| Compound | System | Functional | Remark | Change in transition-state energy from the clean surface, with both energies relative to the gas [eV] |
|---|---|---|---|---|
| SiCH3(ads) → CH3(ads) + Si(ads) on Mo(110) at a C precoverage of 12.5 nm⁻² | 1.12 nm² cell | RPBE//rev-vdW-DF2 | the layer has a lower arrangement that the search missed; the barrier may be too high, as the path starts above the reactants' lowest state; the surface itself rearranges; counts from the reactant's rearranged layer; the top may be too high, as its layer is in a higher form than the reactant's; may include a further rebuilding of the surface; the barrier may be too low, as DFT didn't follow the whole path | 0.56 |